DFT results

ordered AuRhGeSe2.5S1.5 (space group Cm, monoclinic) was studied in DFT (PBEsol), where its energy of mixing ΔE_mix (reference states: AuRhGeS4 and AuRhGeSe4, both in space group Imma) equals 9.756 meV atom⁻¹.